Calculated properties

Formula  Theory  Remark  Result
Hf20.7Al6.9Zr4.8Si2.1O65.5 glass  r2SCAN+rVV10  a learned potential made the glass; this method failed its lab check; its conductivities tend to be low  Allen–Feldman thermal conductivity κAF at T = 100 K 0.383 W m⁻¹ K⁻¹; Allen–Feldman thermal conductivity κAF at T = 150 K 0.541 W m⁻¹ K⁻¹; Allen–Feldman thermal conductivity κAF at T = 200 K 0.664 W m⁻¹ K⁻¹; Allen–Feldman thermal conductivity κAF at T = 250 K 0.755 W m⁻¹ K⁻¹; Allen–Feldman thermal conductivity κAF at T = 400 K 0.907 W m⁻¹ K⁻¹; Allen–Feldman thermal conductivity κAF at T = 500 K 0.955 W m⁻¹ K⁻¹
amorphous Si61Ba39 oxide  r2SCAN+rVV10  a learned potential made the glass; this method failed its lab check; its conductivities tend to be low  Allen–Feldman thermal conductivity κAF at T = 100 K 0.297 W m⁻¹ K⁻¹; Allen–Feldman thermal conductivity κAF at T = 150 K 0.371 W m⁻¹ K⁻¹; Allen–Feldman thermal conductivity κAF at T = 200 K 0.422 W m⁻¹ K⁻¹; Allen–Feldman thermal conductivity κAF at T = 250 K 0.460 W m⁻¹ K⁻¹; Allen–Feldman thermal conductivity κAF at T = 400 K 0.531 W m⁻¹ K⁻¹; Allen–Feldman thermal conductivity κAF at T = 500 K 0.558 W m⁻¹ K⁻¹
amorphous Hf95Al5 oxide  r2SCAN+rVV10  a learned potential made the glass; this method failed its lab check; its conductivities tend to be low  Allen–Feldman thermal conductivity κAF at T = 600 K 0.993 W m⁻¹ K⁻¹
As3Se7 glass  r2SCAN+rVV10  a learned potential made the glass; this method failed its lab check; its conductivities tend to be low  Allen–Feldman thermal conductivity κAF at T = 600 K 0.144 W m⁻¹ K⁻¹
Y13.9Hf11.1Zr10.7O64.3 glass  r2SCAN+rVV10  a learned potential made the glass; this method failed its lab check; its conductivities tend to be low  Allen–Feldman thermal conductivity κAF at T = 100 K 0.467 W m⁻¹ K⁻¹; Allen–Feldman thermal conductivity κAF at T = 150 K 0.648 W m⁻¹ K⁻¹; Allen–Feldman thermal conductivity κAF at T = 200 K 0.776 W m⁻¹ K⁻¹; Allen–Feldman thermal conductivity κAF at T = 250 K 0.865 W m⁻¹ K⁻¹; Allen–Feldman thermal conductivity κAF at T = 400 K 1.00 W m⁻¹ K⁻¹; Allen–Feldman thermal conductivity κAF at T = 500 K 1.04 W m⁻¹ K⁻¹
GeSbSe glass (atomic ratio Ge:Sb:Se = 13:7:80)  r2SCAN+rVV10  a learned potential made the glass; this method failed its lab check; its conductivities tend to be low  Allen–Feldman thermal conductivity κAF at T = 100 K 0.122 W m⁻¹ K⁻¹; Allen–Feldman thermal conductivity κAF at T = 150 K 0.128 W m⁻¹ K⁻¹; Allen–Feldman thermal conductivity κAF at T = 200 K 0.130 W m⁻¹ K⁻¹; Allen–Feldman thermal conductivity κAF at T = 250 K 0.131 W m⁻¹ K⁻¹; Allen–Feldman thermal conductivity κAF at T = 400 K 0.132 W m⁻¹ K⁻¹; Allen–Feldman thermal conductivity κAF at T = 500 K 0.133 W m⁻¹ K⁻¹
Hf18.6Sr8.5Al7.8Ba3.9O61.2 glass  r2SCAN+rVV10  a learned potential made the glass; this method failed its lab check; its conductivities tend to be low  Allen–Feldman thermal conductivity κAF at T = 100 K 0.341 W m⁻¹ K⁻¹; Allen–Feldman thermal conductivity κAF at T = 150 K 0.451 W m⁻¹ K⁻¹; Allen–Feldman thermal conductivity κAF at T = 200 K 0.533 W m⁻¹ K⁻¹; Allen–Feldman thermal conductivity κAF at T = 250 K 0.592 W m⁻¹ K⁻¹; Allen–Feldman thermal conductivity κAF at T = 400 K 0.687 W m⁻¹ K⁻¹; Allen–Feldman thermal conductivity κAF at T = 500 K 0.717 W m⁻¹ K⁻¹
GaGeSe glass (atomic ratio Ga:Ge:Se = 11:31:58)  r2SCAN+rVV10  a learned potential made the glass; this method failed its lab check; its conductivities tend to be low  Allen–Feldman thermal conductivity κAF at T = 100 K 0.170 W m⁻¹ K⁻¹; Allen–Feldman thermal conductivity κAF at T = 150 K 0.184 W m⁻¹ K⁻¹; Allen–Feldman thermal conductivity κAF at T = 200 K 0.189 W m⁻¹ K⁻¹; Allen–Feldman thermal conductivity κAF at T = 250 K 0.192 W m⁻¹ K⁻¹; Allen–Feldman thermal conductivity κAF at T = 400 K 0.196 W m⁻¹ K⁻¹; Allen–Feldman thermal conductivity κAF at T = 500 K 0.197 W m⁻¹ K⁻¹